{"compound": "NaPt3B", "space_group": "P6/mmm", "method": "AM05", "density of states within about 0.4 eV of the Fermi level [states/eV per atom]": 0.288}
{"compound": "orthorhombic Ti3NbSi8", "space_group": "Amm2", "method": "PW91", "density of states within about 0.4 eV of the Fermi level [states/eV per atom]": 0.332}
{"compound": "tetragonal Mn3Co3Pt2", "space_group": "P4mm", "system": "Au_Pt defect (next to 8 Co and 4 Mn), doped with 25% gold", "method": "DFT (r2SCAN)", "remark": "not the ground state", "density of states within about 0.4 eV of the Fermi level [states/eV per atom]": 0.608, "spin polarisation near the Fermi level [%]": -50.15, "net spin moment of the cell [μB]": 35.97, "largest spin moment on one atom [μB]": 3.884}
{"compound": "ScNbSi4", "space_group": "I4/mmm", "system": "neutral C interstitial, 24-atom cell", "method": "DFT-PBE", "density of states within about 0.4 eV of the Fermi level [states/eV per atom]": 0.454}
{"compound": "HfTi2N3", "space_group": "P-3m1", "system": "neutral Ti vacancy, 24-atom cell", "method": "DFT (r2SCAN)", "density of states within about 0.4 eV of the Fermi level [states/eV per atom]": 0.326}
{"compound": "tetragonal HfNi2Si2", "space_group": "I4/mmm", "system": "Sc_Hf defect, substitution level 1/5", "method": "DFT (LDA)", "density of states within about 0.4 eV of the Fermi level [states/eV per atom]": 0.557}
{"compound": "NiAs-type SnCu", "system": "neutral V_Cu defect, cell size N_atoms = 32", "method": "DFT (r2SCAN)", "density of states within about 0.4 eV of the Fermi level [states/eV per atom]": 0.298}
{"compound": "tetragonal tungsten disilicide", "system": "Cr_W defect, -1.2% (001) epitaxial strain, dopant fraction 1/9", "method": "DFT-PBEsol", "density of states within about 0.4 eV of the Fermi level [states/eV per atom]": 0.146}
{"compound": "sudovikovite (platinum diselenide)", "system": "neutral Se_i defect, 27-atom supercell at +1.6% (0001) epitaxial strain", "method": "GFN1-xTB (tight binding)", "density of states within about 0.4 eV of the Fermi level [states/eV per atom]": 0.362}
{"compound": "monoclinic ordered Ta0.75Nb0.25S2", "space_group": "C2/m", "system": "neutral Nb_Ta defect (site 1 of 2), cell size N_atoms = 24", "method": "PBE+D3(BJ)", "density of states within about 0.4 eV of the Fermi level [states/eV per atom]": 0.451}
{"compound": "bcc iron", "system": "Ni_Fe defect, doped with 12.5% nickel", "method": "RPBE", "density of states within about 0.4 eV of the Fermi level [states/eV per atom]": 0.885, "spin polarisation near the Fermi level [%]": -32.79, "net spin moment of the cell [μB]": 18.89, "largest spin moment on one atom [μB]": 2.680}
{"compound": "CoCuAl4", "space_group": "P4/mmm", "method": "PW91", "density of states within about 0.4 eV of the Fermi level [states/eV per atom]": 0.525}